r2SCAN+rVV10 run on ordered RbI0.6Br0.4 (C2/m, No. 12) finished: hole mass (along b) = 1.8 m_e, hole mass (at 6° from a) = 2.6 m_e, hole mass (at 6° from the normal to the ab plane) = 15 m_e